First-principles data

surface of amorphous HfO2, initially clean, with HCl adsorbed at an areal density of 5.0 nm⁻², A = 1.20 nm² per surface cell / r2SCAN+rVV10 (remark: a rebuilt layer, which a real surface needn't reach; from a provisional projection; one patch of a glass that a learned potential made) / mean ICOHP of the intact O–Hf back bonds before modification, for surface O bonded to 1 H of the added atoms -5.46 eV / mean ICOHP of the intact O–Hf back bonds after modification, for surface O bonded to 1 added H -3.33 eV